Calculated properties

* Y2AuAg3 (space group P4mm): PET-OMat-S (machine-learned potential) E_f -0.5 eV atom⁻¹
* MgPd2Cu (space group P4/mmm): r2SCAN+rVV10 (remark: doubtful: it includes the strain energy of another functional's geometry) E_f -0.5 eV atom⁻¹
* Ti2PtAl3 (space group R-3m): SevenNet-0 (machine-learned potential) E_f -0.7 eV atom⁻¹
* TaCoNi (space group Imma): LDA (remark: doubtful: it includes the strain energy of another functional's geometry) E_f -0.3 eV atom⁻¹